DFT results

trigonal BaPb2Te3 (space group P-3m1), +1% biaxial strain parallel to (0001), zero out-of-plane strain by GW (G0W0@HSE06) => absorption edge at α = 10 μm⁻¹ 2.476 eV, 589 nm reflectivity 37.16 %, index of refraction n for 589 nm light 4.122, k at 589 nm 0.041, index of refraction n for 193 nm light 0.846, k at 193 nm 1.288